crystal & case & functional & remark & Ge 3d5/2 BE (vs. E_vac of the adsorbate-free surface, one-point calibration to experiment) [eV] & EB(Ge 3d5/2) − EB(substrate Ge 3d5/2) [eV] & Ge 3d5/2 BE shift from the substrate line (initial-state part only) [eV] & final-state component of the Ge 3d5/2 CLS (referenced to the substrate line) [eV] \\
\hline
bare Ge(100), with buckled dimers (p(2×2)) & surface Ge atom (bonded to 3 Ge, and to O of the adsorbate; 0.6 Å below the adsorbate-free surface's top heavy atom) beside intact adsorbed HCOOH, coverage 0.78 per nm² & r2SCAN ΔSCF on r2SCAN+rVV10 geometries & a 3p hole stands in for the 3d one & 34.29 & 0.49 & 0.34 & 0.15 \\